Computed values

compound	space group	theory	calculated smallest valence-to-conduction band gap at the same k-point [eV]
MgHg3S4	R3m	hybrid DFT (HSE06)	0.946